Computed values

Q: What does r²SCAN on HSE06 geometries give for sodium incorporated on the gallium sublattice in GaN (q = +1, S = 3/2, approximately C_3v symmetry)?
A: The net spin on all the Ga atoms is -0.08 electrons, the net spin on all the N atoms is 3.01 electrons and the net spin on all the Na atoms is 0.06 electrons.

Q: What does PBEsol give for the band of the O-H stretch of weakly hydrogen-bonded OH bonded to Si (one mode per cell) at the reacting site after the step O-H* + Si2Cl6 → O-Si(SiCl3)Cl2* + HCl (SiCl3 = trichlorosilyl) on amorphous SiO₂ with 4.1 OH/nm² (in-plane cell area of 1.5 nm²) (remark: one small patch, and a learned potential made the glass; the product may have lower forms)?
A: The mean length of the stretching bonds is 0.981 Å.